1. N on Sb's site in free-standing monolayer antimonene (buckled honeycomb): dielectric-dependent range-separated hybrid r²SCAN most stable charge state for EF at midgap 0.00 e, most positive stable charge state 0.00 e, smallest stable q (signed) -1 e
2. the reaction CH3O* → CH3* + O* on Si-terminated C54-TiSi2(111): harmonic transition-state theory on RPBE//rev-vdW-DF2 (remark: a lower minimum than the products' lies just after the saddle) log10(k_rev/s⁻¹) at 300 °C, per site at unit coverages -6.4
3. isolated Mg⁰–Si⁰ atom pair, lowest electronic state found, classical scattering by the repulsive part of the potential, by centre-of-mass energy: scalar-relativistic r²SCAN (remark: not checked against measurements) cross section for momentum transfer at an energy of 100 eV 2.54 Å², cross section for momentum transfer at an energy of 300 eV 1.38 Å², cross section for momentum transfer at an energy of 1000 eV 0.604 Å², cross section for momentum transfer at an energy of 3000 eV 0.238 Å²
4. surface reaction Al(CH2CHCH2)(CH3)2_ads → Al(CH2CHCH2)(CH3)_ads + CH3_ads at the Al/Ir-terminated (110) surface of IrAl: harmonic transition-state theory on rev-vdW-DF2 (remark: this method missed its lab check on barriers; close to its periodic image, so may depend on the cell's size) log10 kf(200 °C) in s⁻¹ 10.0, log10 kf(300 °C) in s⁻¹ 10.6, log10 kf(400 °C) in s⁻¹ 11.0, log10(k_rev/s⁻¹) at 300 °C, per site at unit coverages 7.7, reactive sticking coefficient at 300 °C (log10) 0.0
5. SiF3-NHSiH3 + H3PO4 reaction in water (Si–N bond breaking, silicon nitride cluster model), 3 further explicit waters, etchant at 1 mol/L, associative path: ωB97M-V/SMD//B3LYP-D4 (remark: this method missed its lab check; the change with temperature is unreliable; ωB97M-V's Si-N barriers are far below those from measured etch rates) ΔG‡(80 °C, largest rise from reactants or any earlier minimum) 42.1 kJ/mol, lg(k/s⁻¹) per bond from Eyring theory at 80 °C and c(etchant) = 1 mol/L 6.6, ΔG‡(160 °C, largest rise from reactants or any earlier minimum) 57.3 kJ/mol, lg(k/s⁻¹) per bond from Eyring theory at 160 °C and c(etchant) = 1 mol/L 6.1
6. wurtzite ZnO in P63mc, Ga on Zn's site next to a vacancy of Zn, charge +1, spin 1, about Cs symmetry, nucleus: Zn with 4 O at 1.94 to 2.00 Å, 2.0 Å from the atom with the most spin, mean of 2 alike, the lower in isotropic coupling's size of 2 such: HSE06 hybrid DFT (remark: the isotropic part lacks core polarization) ⁶⁷Zn A-tensor principal value closest to zero -8.02 MHz, ⁶⁷Zn HFC tensor eigenvalue of intermediate magnitude -8.74 MHz, ⁶⁷Zn HFC tensor eigenvalue of greatest magnitude -11.0 MHz
7. m-ZrO2 (100) slab in vacuum (P21/c, 8 cation layers), bare: HSE06 on r²SCAN+rVV10 geometries (remark: this method missed its lab check; the k-mesh can miss a band edge) ionisation energy from the bulk band edge (mean of both faces) 8.50 eV
8. isolated Cr⁰–Tl⁰ atom pair, lowest electronic state found, head-on collision, by centre-of-mass energy: scalar-relativistic CCSD(T) (remark: not checked against measurements; lacks spin-orbit coupling, which matters here) distance of closest approach r0 at E = 1 eV 2.130 Å, distance of closest approach r0 at E = 3 eV 1.982 Å, distance of closest approach r0 at E = 10 eV 1.726 Å, distance of closest approach r0 at E = 100 eV 1.149 Å
9. monoclinic HfO2 in P2_1/c, S_{O} center, charge +3, spin 1/2, on the O site with 3 Hf at a mean 2.08 Å, about C1 symmetry, nucleus: Hf with 6 O at 2.01 to 2.29 Å and 1 S at 2.49 Å, 2.49 Å from the atom with the most spin: PBEsol on HSE06 geometries (remark: this charge is never the stable one; the isotropic part lacks core polarization) isotropic hyperfine coupling constant of ¹⁷⁷Hf -6.64 MHz, axial part (A∥ − A_iso)/2 of the ¹⁷⁷Hf hyperfine tensor -0.71 MHz
10. Ag in place of one Si atom in the top plane of the Si-terminated MnP-type RhSi(011) surface, axes b < a < c: BEEF-vdW on rescaled rev-vdW-DF2 geometries (remark: the same calculation in rev-vdW-DF2 missed its lab check on pure metals) ΔE_sub (Ag from Ag(s), Si to Si(s)) 1.47 eV, segregation energy ΔE_seg referenced to a like site 4.2 Å beneath the surface (negative values favour this site) -1.95 eV
11. gallium zinc oxide (amorphous, 5 Ga per 1 Zn), O atom (neighbours Ga at 1.82 Å (which has 3 O), Ga at 1.86 Å (4 O), Ga at 2.35 Å (5 O); 2.84 Å from the defect) at an O vacancy holding one H (charge 0; as H on metal; the missing O was bonded to 3 Ga and 1 Zn; nearest metals Ga at 1.6 Å, Ga at 1.9 Å, Ga at 2.3 Å, Zn at 2.7 Å and Ga at 3.4 Å): HSE06 on r²SCAN geometries (remark: a learned potential made the glass; this form is never the stable one in HSE06) s-projected atomic spin population (PAW sphere) 0.008 electrons, p component of the local spin magnetization in the PAW sphere 0.101 electrons
12. H3PO4 attack on a GeF3-OSiH3 cluster representing oxidized SiGe with Ge–O bond rupture in aqueous medium, 3 further explicit waters, etchant at 1 mol/L, associative path: ωB97M-V/C-PCM//B3LYP-D4 (remark: this method missed its lab check; no saddle was found, so a constrained structure stands in for it) Gibbs free energy of the first transition state (Ge-O bond formation and H transfer) relative to the separated reactants at 25 °C 40.5 kJ/mol
13. isolated Zn atom on a suspended pristine 1H-MoTe2 monolayer: rev-vdW-DF2 on r²SCAN+rVV10 geometries (remark: the same calculation in r2SCAN+rVV10 missed its lab check) E_ads at the most favorable site, referenced to the isolated atom, positive for binding 0.14 eV, penetration transition-state energy vs. free atom 2.13 eV
14. (101) surface of α-cristobalite SiO2 with an areal chlorine density of 4.9 nm⁻², reaction Ru(tmm)(CO)3 → Ru(tmm)(CO)2* + CO (Ru(tmm)(CO)3 = tricarbonyl(trimethylenemethane)ruthenium), 1.63 nm² cell, gas at 10 Pa: transition-state theory on r²SCAN+rVV10 (remark: this method missed its lab check on sticking probabilities) kB T² d ln k/dT for the reaction from the adsorbed state at 250 °C 1.85 eV, log10(A / s⁻¹) for the reaction from the adsorbed state at 250 °C 14.3, decadic logarithm of the rate coefficient in s⁻¹ for reaction out of the adsorbed state at 250 °C -3.6, log10(k_rev/s⁻¹) at 250 °C 10.3, log10 of the reaction probability at 250 °C -17.2
15. adsorbed SiHF3 on Ir(211): detailed balance with unit sticking on r²SCAN+rVV10//rev-vdW-DF2 (remark: the same calculation in rev-vdW-DF2 missed its lab check on binding energies) lg(k_des/s⁻¹) at T = 200 °C 11.4, lg(k_des/s⁻¹) at T = 300 °C 11.9, lg(k_des/s⁻¹) at T = 400 °C 12.3
16. gas-phase ligand exchange CoCp2 + AlH3 → CoHCp + AlH2Cp: collision-limit rate theory on ωB97M-V//ωB97X-D3(BJ) (remark: not checked against measurements; no saddle was found, and the real rate may be far lower; needs a change of spin, so may be far slower) log10 of an upper bound on the reaction probability per collision (100 °C, quartet path, high-pressure limit) -6.9, log10 of an upper bound on the reaction probability per collision (200 °C, quartet path, high-pressure limit) -4.8, log10 of an upper bound on the reaction probability per collision (300 °C, quartet path, high-pressure limit) -3.4, log10 of an upper bound on the reaction probability per collision (400 °C, quartet path, high-pressure limit) -2.4
17. Si(100)-(2×1) with every dimer capped by one NH2 and one H, the NH2 groups aligned on one side of the row, Cl atom (in ClH2Si; bonded to Si) of reacted SiH2Cl2 (split into ClH4NSi (with NH2 from the slab, with no bond to the surface) and Cl (on Si)), coverage 0.85 per nm²: PBEsol ΔSCF on r²SCAN+rVV10 geometries (remark: its lab check passed, but had no case like this; other products may be lower) BE(Cl 2p3/2) relative to E_vac of the surface prior to adsorption (single-line experimental calibration) 203.92 eV
18. NH2 adlayer on the Ni/Si-terminated NiSi(010) surface (b < a < c), 1.16 nm² cell: RPBE//rev-vdW-DF2 (remark: not checked against measurements; the surface itself rearranges; at best metastable in rev-vdW-DF2; the program warned about an electronic state; may be far too high, as forms that rebuild the surface were set aside) mean energy of formation per adsorbate from NH3(g) and H2(g) at 13.9 per nm² 0.39 eV
19. wurtzite GaN with 12.5% Zn and 12.5% Hf on the cation sublattice, stress-free, one quasi-random Ga36Zn6Hf6N48 cell: HSE06 hybrid DFT (remark: not checked against measurements) a-axis lattice constant 3.253 Å, c-axis lattice constant 5.206 Å
20. bare Mo(110) surface, HfCl4 adsorbed on a full inhibitor layer of aniline (bound by aniline → C6H6N* + ½ H2; 2.6 per nm²), less one molecule per cell,, 1.54 nm² cell: transition-state theory on optB88-vdW//r²SCAN+rVV10 (remark: not checked against measurements; with estimated vibrations) Arrhenius desorption activation energy of the intact molecule at 250 °C 2.46 eV, base-10 logarithm of the rate constant for desorption of the intact molecule in s⁻¹ at 150 °C -12.2, base-10 logarithm of the rate constant for desorption of the intact molecule in s⁻¹ at 250 °C -6.6, base-10 logarithm of the rate constant for desorption of the intact molecule in s⁻¹ at 350 °C -2.8
21. amorphous In-Ga-Zn oxide (In:Ga:Zn = 3:2:1), O atom (bonded to 3 In; 3.72 Å from the defect) at an O vacancy holding two H (charge 0; as two H on metals; the missing O was bonded to 2 In and 1 Zn; nearest metals In at 2.0 Å, Zn at 2.3 Å, In at 2.4 Å, Ga at 2.8 Å and Ga at 3.4 Å): r2SCAN meta-GGA (remark: such values missed their lab check; a learned potential made the glass) oxygen-17 quadrupolar coupling C_Q 5.00 MHz, asymmetry parameter η of the electric field gradient tensor 0.26
22. one NO molecule on unsupported monolayer h-BN containing a four-vacancy cluster (one N site and its three first neighbors) with substitutional O at its 6 edge sites: HSE06-D3(BJ) on r²SCAN+rVV10 geometries (remark: r2SCAN+rVV10 missed its lab check on the few such cases measured; a lower site may be missing; partly strain, at r2SCAN+rVV10's lattice constant) barrier to pass through the sheet from its deepest physisorption well 0.76 eV
23. one In atom adsorbed on a freestanding 1H-MoS2 monolayer bearing one upper-surface V_S, at 4% biaxial tension, where it lands from above: r²SCAN+rVV10 electrons lost by In according to Bader charge analysis 0.49 e, m_Hirshfeld(In) 0.70 Bohr magnetons, N↑ − N↓ 3 Bohr magnetons, nearest-neighbour In–Mo distance 3.02 Å
24. P substituting for Ir at the metastable form of the coincidence interface of IrAl(110) with O-terminated α-quartz SiO2(0001), substituting on the most open Ir site, one solute atom per 1.27 nm², matched at 10:6 surface cells, rotated by 0°, SiO2 strained by 1.4% and -0.6%: r2SCAN meta-GGA (remark: not checked against measurements; an idealized interface, with no sites tried inside the SiO2; the partner has distorted; the clean interface may be only metastable; the host has moments that may be an artifact) E_seg relative to a substitutional site in bulk IrAl (negative if bound) -5.69 eV
25. regular As-As bond near the Al2O3/As-terminated In0.5Ga0.5As(001) interface, 1.2 Å into the In0.5Ga0.5As from interface 1, the upper As-terminated (001) face of In0.5Ga0.5As against Al2O3: HISS (remark: one site in one model; shallow levels aren't counted) stable charge state at the VBM of In0.5Ga0.5As 1 e, q (EF at In0.5Ga0.5As CBM) 0.00 e
26. ZrO2:Mg (Pca2₁, 3.12% cation-site substitution, 1.56% of O sites vacant for charge balance), (111) film at -1% biaxial strain, one quasi-random Zr31MgO63 cell, uniform polarization reversal with oxygen crossing the cation planes, through Pbcm: r²SCAN+rVV10 (remark: not checked against measurements) ferroelectric switching barrier 120.3 meV per formula unit, energy of the switched state relative to the initial state, with the dopant sites unchanged 0.1 meV per formula unit, half of the polarisation reversal 2P_s along the c-axis 64.6 μC/cm2, out-of-plane spontaneous polarisation 38.1 μC/cm2
27. the reaction cyclo[CH(SiCl2)CHCHCHCH]* → (Cp)* + SiCl2* on Co/Si-terminated CoSi(100): RPBE//rev-vdW-DF2 ETS − EIS, with the adsorbed reactant as initial state 0.47 eV
28. 4H-SiC in P63mc, vacancy of C next to interstitial H, 4H polytype, charge 0, Cs symmetry, local vibrational mode: the 2nd highest of 2: r2SCAN meta-GGA (remark: may lie within the host's longitudinal optical band) fractional contribution of the defect's hydrogen atom to the kinetic energy of the mode 0.79, inclination to the c axis of the motion of the hydrogen atom in the defect 79 degrees
29. reaction PtI3(g) + e⁻ → PtI2(g) + I⁻(g): PBE0-D3(BJ)//ωB97X-D3(BJ) (remark: not checked against measurements) thermochemical threshold at 0 K -1.55 eV
30. the gas-phase dissociative electron attachment e⁻ + Ge(GeH3)Cl3 → GeCl3⁻ + GeH3: r²SCAN-D4//ωB97X-D3(BJ) (remark: not checked against measurements) thermochemical threshold at 0 K -1.01 eV
31. CuAuSn intermetallic in I4/mmm, averaged over orientations, single crystal with fully diffuse surfaces: RPBE + a Boltzmann size-effect model (remark: not checked against measurements; its bulk resistivity comes from a calculation that missed its lab check) 295 K resistivity of a square nanowire, 5 nm × 5 nm cross-section 36.6 micro-ohm cm, 295 K resistivity of a square nanowire, 10 nm × 10 nm cross-section 25.0 micro-ohm cm, 295 K resistivity of a square nanowire, 20 nm × 20 nm cross-section 19.2 micro-ohm cm, 295 K resistivity of a square nanowire, 50 nm × 50 nm cross-section 15.9 micro-ohm cm
32. ZrO2 in the tetragonal P42/nmc structure with Ni replacing 9.38% of the cations, charge-balanced by vacancies on 4.69% of the O sites, stress-free, one quasi-random Zr29Ni3O61 cell: HSE06 on r²SCAN+rVV10 geometries (remark: not checked against measurements) offset of the highest occupied level from that of the polar Pca2_1 phase, aligned at the anions 0.03 eV, conduction-band-minimum shift from the polar Pca21 phase's value, anion-aligned -0.16 eV